{"compound": "Sr2CaTi3O9(110)", "space_group": "P4/mmm", "method": "band alignment (HSE06, as a correction to r²SCAN+rVV10)", "remark": "about 1.5 eV less on a face of like energy; the crystal distorts in a learned potential", "VBO for holes coming from GaAs (HSE06, most stable face) [eV]": 1.90}
{"compound": "YMoO3(121)", "space_group": "Pnma", "method": "band alignment (HSE06, as a correction to r²SCAN+U+rVV10)", "remark": "about 0.6 eV less on a face of like energy", "VBO for holes coming from GaAs (HSE06, most stable face) [eV]": -0.56, "HSE06 limiting barrier height for carriers from GaAs [eV]": -0.56}